{"formula": "amorphous SiO2 surface with 4.1 OH groups per nm²", "case": "band of the Si-O stretch of OH bonded to Hf and Si (one mode per cell) at the reacting site after the step O-H* + O-Hf(OH)3* → (O)2Hf(OH)2* + H2O (earlier: HfCl4 binds at O-H and loses Cl as HCl, then H2O replaces the grafted group's Cl with OH, releasing HCl (three times)), 1.5 nm² cell", "xc": "rev-vdW-DF2", "remark": "not checked against measurements; one small patch, and a learned potential made the glass; the product may have lower forms", "infrared intensity (per cell, field normal to the surface) [km/mol]": 9.1}
{"formula": "H-passivated Si(100)-2×1 surface made up of H–Si–Si–H dimers", "case": "band of the antisymmetric deformation of CH3 bonded to C (12 modes per cell) at the reacting site after the step Si-H* + Mo(NtBu)2(NMe2)2 → Si-Mo(NtBu)2(NMe2)* + HNMe2, 1.2 nm² cell", "xc": "DFT-PBEsol", "remark": "not checked against measurements; the product may have lower forms", "infrared intensity (per cell, field normal to the surface) [km/mol]": 12}
{"formula": "bare Mo(110)", "case": "band of the C-C stretch of CH3 bonded to C (mixed with the bend of CH bonded to two C and two Mo; C-C stretch of C bonded to three C and Mo; one mode per cell) at the reacting site after the step Pt(MeCp)Me3 → Pt(MeCp)Me2* + Me*, 1.1 nm² cell", "xc": "DFT-PBEsol", "remark": "not checked against measurements; other bonds also changed, which the equation doesn't show; the product may have lower forms", "infrared intensity (per cell, field normal to the surface) [km/mol]": 0.1}
{"formula": "(0001)-oriented β-Si3N4 with 6.0 NH2 and 6.0 NH surface species per nm²", "case": "band of the Si-N stretch of NH2 bonded to Si (mixed with the motion of the slab's own bonds; 6 modes per cell) at the reacting site after the step N-H* + MoF6 → N-MoF5* + HF, 1.5 nm² cell", "xc": "DFT-PBEsol", "remark": "not checked against measurements; other bonds also changed, which the equation doesn't show; the product may have lower forms", "infrared intensity (per cell, field normal to the surface) [km/mol]": 60}
{"formula": "amorphous InGaZnO4 surface with 6.9 OH groups per nm²", "case": "band of the rock of CH3 bonded to C (mixed with the C-C stretch of CH3 bonded to C; the 3rd highest in wavenumber of 3 such; 2 modes per cell) at the reacting site before the step O-SiH2(NHtBu)* + H2O → O-SiH2(OH)* + tBuNH2 (earlier: SiH2(NHtBu)2 binds at O-H and loses NHtBu as tBuNH2), 1.2 nm² cell", "xc": "r2SCAN+rVV10", "remark": "not checked against measurements; one small patch, and a learned potential made the glass", "infrared intensity (per cell, field normal to the surface) [km/mol]": 0.2}
{"formula": "Ru(0001), with a quarter layer of O in hcp hollows (2×2)", "case": "band of the skeletal bend at CH bonded to two C and Pt (mixed with the symmetric Pt-C stretch of CH3 bonded to Pt; the higher in wavenumber of 2 such; one mode per cell) at the reacting site after the step Pt(MeCp)Me3 → Pt(MeCp)Me2* + Me*, 1.0 nm² cell", "xc": "r2SCAN+rVV10", "remark": "not checked against measurements; the product may have lower forms", "infrared intensity (per cell, field normal to the surface) [km/mol]": 1.0}
{"formula": "hydroxylated m-HfO2(-111) with 2.3 terminal and 2.3 bridging OH groups per nm²", "case": "band of the Mo-O stretch of O bonded to Mo (the higher in wavenumber of 2 such; one mode per cell) at the reacting site after the step O-H* + MoOCl4 → O-MoOCl3* + HCl, 1.3 nm² cell", "xc": "DFT-PBEsol", "remark": "not checked against measurements; other bonds also changed, which the equation doesn't show; the product may have lower forms", "infrared intensity (per cell, field normal to the surface) [km/mol]": 71}